(010)-oriented Ga2 Ge1 O5 surface [Cmcm], 9.8 Å thick; hybrid DFT (HSE06); γ_surf 1.1 J m-2
(110)-oriented I5 In4 Rb1 surface [I4/m], 7.7 Å thick; hybrid DFT (HSE06); γ_surf 0.1 J m-2
CaZnAs [C2/m], (110) surface, 11.6 Å film; r2SCAN+SOC (remark: doubtful: it includes the strain energy of another functional's geometry); γ_surf 1.0 J m-2
(001)-oriented O6 Rh2 W1 surface [P42/mnm], 9.0 Å thick; DFT-PBEsol; γ_surf 1.6 J m-2
(100)-oriented rubidium hydrosulfide surface [Cmcm], 4.9 Å thick; hybrid DFT (HSE06); γ_surf 0.1 J m-2
La5Ag4Al [P4/mmm], (110) surface, 10.6 Å film; DFT (r2SCAN); γ_surf 0.8 J m-2
(010)-oriented scandium aluminate surface [P21/m], 9.7 Å thick; DFT-PBEsol; γ_surf 1.6 J m-2
(10-10)-oriented alumina surface [P63/mmc], 10.5 Å thick; DFT (LDA) (remark: doubtful: it includes the strain energy of another functional's geometry); γ_surf 1.8 J m-2 [measured: Al2O3 (phase not stated): mean surface energy = 0.9 J/m²]
(110)-oriented ordered Ba0.8Sr0.2Zn surface [P4/mmm], 5.6 Å thick; hybrid DFT (HSE06) (remark: doubtful: it includes the strain energy of another functional's geometry); γ_surf 0.4 J m-2
CuCd2InS4 [I-42m], (100) surface, 8.5 Å film; PET-OMat-S (machine-learned potential); γ_surf 0.8 J m-2
(11-20)-oriented Ir1 Sn1 Sr1 Zn1 surface [R3m], 6.6 Å thick; DFT-PBEsol; γ_surf 1.0 J m-2
(010)-oriented ordered ZnS0.25Se0.75 surface [Cm], 3.9 Å thick; DFT (r2SCAN); γ_surf 0.4 J m-2
Mg4YCu2 [R-3m], (10-11) surface, 8.1 Å film; hybrid DFT (HSE06) (remark: doubtful: it includes the strain energy of another functional's geometry); γ_surf 1.0 J m-2
monoclinic ZrO2 [P21/c], (110) surface, 7.3 Å film; optB88-vdW (remark: doubtful: it includes the strain energy of another functional's geometry); γ_surf 1.6 J m-2 [measured: ZrO2 (monoclinic, P21/c): mean surface energy = 1.9 J/m² (surface enthalpy, derived from experimental data)]
(001)-oriented Mn1 Sc2 Si2 Ti1 surface [P-4m2], 7.0 Å thick; DFT-PBEsol; γ_surf 1.2 J m-2
(11-20)-oriented Co2 Ni1 Si5 V1 surface [P3m1], 3.8 Å thick; vdW-DF-C09 (remark: doubtful: it includes the strain energy of another functional's geometry); γ_surf 2.3 J m-2
(110)-oriented In1 Ir2 W1 surface [P4/mmm], 4.0 Å thick; DFT (r2SCAN); γ_surf 2.4 J m-2
ZrNiCuSi2 [I-4m2], (100) surface, 3.7 Å film; HISS+SOC (remark: doubtful: it includes the strain energy of another functional's geometry); γ_surf 2.2 J m-2
(10-10)-oriented Al3 Ni1 Sc3 Si2 surface [P-62m], 11.3 Å thick; DFT (LDA) (remark: doubtful: it includes the strain energy of another functional's geometry); γ_surf 1.7 J m-2
MgHfZn2 [Fm-3m], (110) surface, 6.9 Å film; SOGGA (remark: doubtful: it includes the strain energy of another functional's geometry); γ_surf 1.5 J m-2
KTlCl2 [Fm-3m], (110) surface, 8.0 Å film; DFT-PBEsol; γ_surf 0.2 J m-2
(100)-oriented Ca3 Hf1 N6 Zr2 surface [C2/m], 14.1 Å thick; PET-OMat-S (machine-learned potential); γ_surf 0.9 J m-2
(0001)-oriented Ag1 Pd2 Sc4 surface [R-3m], 14.8 Å thick; PET-OMat-S (machine-learned potential); γ_surf 0.9 J m-2
(110)-oriented Al2 Ni3 Zn1 surface [P4/mmm], 6.1 Å thick; r2SCAN+rVV10; γ_surf 2.0 J m-2
(101)-oriented cadmium oxide surface [I4/m], 10.4 Å thick; DFT (r2SCAN); γ_surf 0.6 J m-2 [measured: CdO (Fm-3m): mean surface energy = 0.5 J/m² (rough surface enthalpy from heat of dissolution of powder, heat of solution calorimetry)]
(100)-oriented Al4 La1 Nb2 surface [I4/mmm], 7.0 Å thick; hybrid DFT (HSE06) (remark: doubtful: it includes the strain energy of another functional's geometry); γ_surf 1.7 J m-2
(10-10)-oriented Ga3 Ge2 Y3 Zn1 surface [P-62m], 6.1 Å thick; r2SCAN+SOC (remark: doubtful: it includes the strain energy of another functional's geometry); γ_surf 1.0 J m-2
(001)-oriented indium tantalate surface [C2/m], 6.6 Å thick; r2SCAN+D3(BJ); γ_surf 1.4 J m-2
(110)-oriented In1 Sc1 Y1 Zn1 surface [F-43m], 10.0 Å thick; hybrid DFT (HSE06) (remark: doubtful: it includes the strain energy of another functional's geometry); γ_surf 1.1 J m-2
Mg7In2 [P-31m], (11-20) surface, 8.3 Å film; DFT-PBEsol (remark: doubtful: the cells may differ in a second way, such as a distortion that only some of them made, so their differences needn't come from the stated change); γ_surf 0.7 J m-2
(110)-oriented Cu2 Se4 Sn1 Tl2 surface [Fmm2], 16.0 Å thick; SOGGA (remark: doubtful: it includes the strain energy of another functional's geometry); γ_surf 0.2 J m-2
(010)-oriented Li1 Na1 Te1 surface [Pnma], 4.6 Å thick; hybrid DFT (HSE06); γ_surf 0.4 J m-2